First-principles data

Within SevenNet-0 (machine-learned potential), Co1 Ni4 Sn1 (space group C2/m) (remark: without LO-TO splitting) is found to have a highest zone-center phonon of 248 cm⁻¹.

Within EAM (force field), Co1 Fe8 (space group I4/mmm) (remark: without LO-TO splitting) is found to have a highest zone-center phonon of 282 cm⁻¹.

Within PET-MAD-S 1.6 (machine-learned potential), Cd2Pb2Sb3P (space group C2) (remark: without LO-TO splitting) is found to have a highest zone-center phonon of 272 cm⁻¹.

In4P2AsSb (space group P3m1) was studied in GFN1-xTB (tight binding) (remark: without LO-TO splitting), where its highest zone-center phonon equals 335 cm⁻¹.

Within EAM (force field), Ag3 Au2 (space group R-3m) (remark: without LO-TO splitting) is found to have a highest zone-center phonon of 156 cm⁻¹.

Within SevenNet-0 (machine-learned potential), In2 O2 Te1 (space group I4/mmm) (remark: without LO-TO splitting) is found to have a highest zone-center phonon of 462 cm⁻¹.

C4 Ta1 V5 (space group P4/m) was studied in HSE06 (remark: without LO-TO splitting), where its highest zone-center phonon equals 653 cm⁻¹.

Within SevenNet-l3i5 (machine-learned potential), Sr2Au2TiSe5 (space group C2/m) (remark: without LO-TO splitting) is found to have a highest zone-center phonon of 201 cm⁻¹.

Within PET-OMAD-S (machine-learned potential), As4 Ga2 In3 N1 (space group Cm) (remark: without LO-TO splitting) is found to have a highest zone-center phonon of 532 cm⁻¹.

Within MACE-MPA-0 (machine-learned potential), Bi1 Ge1 Li1 Te3 (space group P3m1) (remark: without LO-TO splitting) is found to have a highest zone-center phonon of 193 cm⁻¹.

Within PET-OMat-S (machine-learned potential), Mn2CoPt2Pd3 (space group Amm2) (remark: without LO-TO splitting) is found to have a highest zone-center phonon of 214 cm⁻¹.

B2 AgMg (space group Pm-3m) was studied in AM05 (remark: without LO-TO splitting), where its highest zone-center phonon equals 211 cm⁻¹.